DFT results

Calculations on VMoS2Se2 in P-6m2, hexagonal (-1.5% biaxial strain in the (0001) plane) with LDA yield a density of states within about 0.2 eV of the Fermi energy of 0.533 states/eV per atom, a spin polarisation near the Fermi level of -17.11 % and a highest spin moment of any atom of 0.346 μB.

With PBE, we obtain for SnHfGeSi3N8 in Pm, monoclinic (at 3 GPa) a largest N–ligand distance in the first coordination shell of 2.064 Å and a dilatation ΔV/V of -2.207 %.

With PET-MAD-S 1.6+D3(BJ) (machine-learned potential), we obtain for CuPt-ordered InP0.5As0.5 a softest optical mode frequency at q = 0 (negative if unstable) of 45.92 cm-1.

With PBE, we obtain for Y2ScAlO6 in I4/m (remark: doubtful) a hole conductivity effective mass (directional harmonic mean) of 1.072 m₀.